DFT results

We ran r2SCAN+rVV10 on the band of the symmetric W-F stretch of F bonded to Mo and W (one mode per cell) at the reacting site after the step WF5* → WF4* + F* (earlier: WF6 dissociates at its bond to F) on Mo(110) with no preadsorbed species (A_cell = 1.1 nm²) (remark: such values missed their lab check in r2SCAN+rVV10; other bonds also changed, which the equation doesn't show; the product may have lower forms) and found that its vibrational frequency in the harmonic approximation is 525 1/cm.
When a single W adatom on 1 ML pseudomorphic Mo/Ta(110) is calculated with transition-state theory on RPBE with r2SCAN+rVV10's prefactor (remark: not checked against measurements; the added element's arrangement is assumed), the per-path rate constant for hopping in the lowest-barrier direction at 25 °C is 0.63 s⁻¹, the per-path rate constant for hopping in the lowest-barrier direction at 100 °C is 170 s⁻¹, the per-path rate constant for hopping in the lowest-barrier direction at 250 °C is 100000 s⁻¹ and the per-path rate constant for hopping in the lowest-barrier direction at 400 °C is 3.5e+06 s⁻¹.
When Al(Si)-V(O) in zircon-type hafnium orthosilicate (charge state +1, Cs symmetry) is calculated with DFT-r2SCAN, the mean Al–O distance (defect Al to 3 O neighbours) is 1.709 Å and the total spin magnetic moment is 0 μB.
When an O atom (bonded to 4 In; 3.16 Å from the defect) at interstitial H (charge -1; as H on metal; nearest metals In at 2.0 Å, In at 2.0 Å, Ga at 3.0 Å, Ga at 3.2 Å and In at 3.5 Å) in amorphous indium gallium oxide with an atomic In:Ga ratio of 2:1 is calculated with LAK on r2SCAN geometries (remark: such values missed their lab check; a learned potential made the glass; usually not the lowest form at this charge; includes a lasting rearrangement of the glass), the ¹⁷O QCC (C_Q) is 1.96 MHz.
When a Ga atom (bonded to 4 O; 3.60 Å from the defect) at an O vacancy holding one H (charge -1; as H on metal; the missing O was bonded to 3 Ga; nearest metals Ga at 1.5 Å, Ga at 1.7 Å, Ga at 2.1 Å, Zn at 3.6 Å and Ga at 3.6 Å) in amorphous Ga-Zn oxide (Ga:Zn = 2:1) is calculated with DFT-r2SCAN (remark: such values missed their lab check; a learned potential made the glass; metals trap two of the electrons), the ⁷¹Ga quadrupolar coupling constant C_Q is -11.7 MHz and the quadrupolar asymmetry is 0.72.
When an Os(Ti) center in rutile (titania) (charge +1, spin 3/2, about D2h symmetry, nucleus: Os with 6 O at 1.94 to 1.96 Å, part of the defect and with the most spin) is calculated with DD-PBE0 on HSE06 geometries, the Voronoi spin population of the atom is 1.928 electrons.
We ran DFT-PBEsol on interstitial H at the (-111) twin boundary in monoclinic HfO2 (charge +1e, solute coverage 1/1.32 nm⁻²) (remark: not checked against measurements; no finite-size charge correction; the two grains differ in potential) and found that its E_seg at the most stable site, relative to a bulk HfO2 interstitial site (negative = bound) is -0.88 eV.
When the vapor-phase ligand metathesis of SiH2(OCH3)2 with AlH3 giving SiH3OCH3 and AlH2(CH3O) is calculated with ωB97X-D3(BJ), the activation entropy at 298 K and 1 bar relative to the separated reactants on the singlet surface is -162.2 J/(mol K) and the ΔZPE‡ (singlet, relative to separated reactants) is 13.8 kJ mol⁻¹.
We ran RPBE on r2SCAN geometries on Ru substituted at the Ti position in non-crystalline Ti42Si8N50 (site average) (remark: not checked against measurements; a learned potential made the glass; some hops don't start from their lowest state; the electronic state varies in some hops; other atoms move most in some hops; some hops differ from the host atom's; sites were chosen for an easy hop of the host's atom) and found that its ΔE_a vs Ti self-diffusion, vacancy hop (barrier difference − binding) is 0.08 eV.
We ran RPBE ΔSCF on r2SCAN+rVV10 geometries on a surface Co atom (bonded to 9 Co, and to Cl and W of the adsorbate; level with the adsorbate-free surface's top heavy atom; one of 3 alike) beside the adsorbed product of the step WCl5 → WCl4* + Cl* on bare (0001)-oriented cobalt surface (θ = 1.19 nm⁻²) (remark: its lab check passed, but had no case like this; the program warned about the relaxation's electronic state; its calibration, in a metal, may not carry over; the product may have lower forms; about the mean of a spin-split line) and found that its Co 2p3/2 BE (vs. E_F, one-point calibration to experiment) is 778.18 eV.
When NH2O⁻-induced Si–C bond scission in Si(OSiH3)(OH)2–CH3 (low-k OSG cluster model) in aqueous solution (3 extra explicit H2O, [etchant] = 1 M, associative pathway) is calculated with ωB97M-V/C-PCM//B3LYP-D4 (remark: this method missed its lab check; the change with temperature is unreliable; B3LYP-D4 and ωB97M-V disagree, so the saddle may be misplaced), the log10 of the pseudo-first-order Eyring rate constant per bond in s⁻¹ at 80 °C and 1 mol/L etchant is -9.1.
We ran DFT-r2SCAN on an O atom (bonded to 3 Ga; 2.85 Å from the defect) at an O vacancy (charge 0; the missing O was bonded to 1 In and 2 Ga; nearest metals Ga at 1.3 Å, In at 1.9 Å, Ga at 2.0 Å, Zn at 3.3 Å and Ga at 3.4 Å) in non-crystalline In–Ga–Zn oxide with [In]:[Ga]:[Zn] = 1:4:1 (remark: not checked against measurements; a learned potential made the glass; with the core hole its sign may differ) and found that its initial-state oxygen 1s core-electron binding energy minus its mean value in the film without defects is 0.23 eV and its initial-state O 1s core-level binding energy shift relative to the same atom in the defect-free structure is -0.17 eV.